Simulation summary

| Crystal | Symmetry | System | Method | Remark | Workfunction [eV] |
|---|---|---|---|---|---|
| Tb2BiO2 | I4/mmm, No. 139 | (101) facet, d_slab = 3.7 Å | DFT-r2SCAN | doubtful | 3.58 |
| SiP | - | Vac_P^{0} center in a sheet, supercell of 64 atoms | TASK | - | 5.33 |
| MnFe2Ni3 | Amm2, No. 38 | (010) facet, d_slab = 6.9 Å | HISS | - | 4.09 |
| Cu6Zn5Ge | P2/m, No. 10 | (001) facet, d_slab = 6.4 Å | DFT (LDA) | - | 5.03 |